First-principles data

α-cristobalite SiO2 (101) with silanol number α_OH = 4.9 nm⁻² (single silanols), surface O atom (bonded to H and Si, and to Hf of the adsorbate; donating an H bond to O; level with the adsorbate-free surface's top heavy atom) beside the adsorbed product of the step O-H* + HfCl4 → O-HfCl3* + HCl, coverage 0.61 per nm² / PBEsol ΔSCF on r²SCAN+rVV10 geometries (remark: its lab check passed, but had no case like this; the product may have lower forms) / O 1s core-level binding energy (CLBE, from the surface's pre-adsorption vacuum level, aligned to one measured peak): 539.21 eV / O 1s chemical shift referenced to the substrate's own O 1s line: 1.27 eV